We ran DFT-PBEsol on orthorhombic HfSnO4 (Cmmm) (-1.2% uniaxial deformation along [100]) and found that its lowest Γ-point phonon frequency excluding acoustic modes (imaginary reported as negative) is 114.0 cm^-1.